Calculated properties

HfPd2Pt (P4/mmm) by r²SCAN => nearest neighbours (Hf–Pt) 2.81 Å, nearest neighbours (Pd–Pd) 2.81 Å
(CH3NH3)2AgInBr6 (P-3) by r2SCAN+rVV10 => nearest neighbours (N–H) 1.03 Å, nearest neighbours (C–H) 1.09 Å, nearest neighbours (H–Br) 2.67 Å, nearest neighbours (In–Br) 2.69 Å, nearest neighbours (Ag–Br) 2.91 Å
CaBi3 (Cmcm) by r2SCAN+rVV10 => nearest neighbours (Bi–Bi) 3.15 Å, nearest neighbours (Ca–Bi) 3.31 Å
CsLuCr2O8 (P-3m1) by r²SCAN => nearest neighbours (Cr–O) 1.60 Å, nearest neighbours (Lu–O) 2.18 Å, nearest neighbours (Cs–O) 3.26 Å
Ti4ZnPN2 (P-6m2) by r²SCAN => nearest neighbours (Ti–N) 2.07 Å, nearest neighbours (Ti–P) 2.47 Å, nearest neighbours (Ti–Zn) 2.81 Å
KNaRuO4 (P21/m) by r²SCAN => nearest neighbours (Ru–O) 1.75 Å, nearest neighbours (Na–O) 2.35 Å, nearest neighbours (K–O) 2.65 Å
K5AgCl6 (C2/m) by r2SCAN+rVV10 => nearest neighbours (Ag–Cl) 2.84 Å, nearest neighbours (K–Cl) 3.04 Å
Co2RhPd (P4/mmm) by r²SCAN => nearest neighbours (Co–Rh) 2.59 Å, nearest neighbours (Co–Pd) 2.65 Å
Na2CdTiF8 (Cmmm) by r²SCAN => nearest neighbours (Ti–F) 1.86 Å, nearest neighbours (Cd–F) 2.05 Å, nearest neighbours (Na–F) 2.22 Å
Mg2AgN (Cmcm) by r²SCAN => nearest neighbours (Mg–N) 2.09 Å, nearest neighbours (Ag–Ag) 2.70 Å
CsPF6 (R-3) by r²SCAN => nearest neighbours (P–F) 1.62 Å, nearest neighbours (Cs–F) 3.13 Å
SrAuAl2 (Cmcm) by r²SCAN => nearest neighbours (Au–Al) 2.61 Å, nearest neighbours (Sr–Al) 3.21 Å, nearest neighbours (Sr–Au) 3.30 Å
MoNi6Rh (Fmmm) by r²SCAN => nearest neighbours (Ni–Ni) 2.44 Å, nearest neighbours (Mo–Ni) 2.51 Å, nearest neighbours (Ni–Rh) 2.54 Å
TlNiCoCl6 (P312) by r2SCAN+U+rVV10 => nearest neighbours (Co–Cl) 2.28 Å, nearest neighbours (Ni–Cl) 2.39 Å, nearest neighbours (Tl–Cl) 3.12 Å
Mg2Pd3Au3 (Pmmm) by r²SCAN => nearest neighbours (Mg–Pd) 2.77 Å, nearest neighbours (Au–Au) 2.81 Å, nearest neighbours (Pd–Au) 2.81 Å
Ce2MnO2S2 (C2/m) by r²SCAN => nearest neighbours (Mn–O) 2.01 Å, nearest neighbours (Ce–O) 2.30 Å, nearest neighbours (Mn–S) 2.72 Å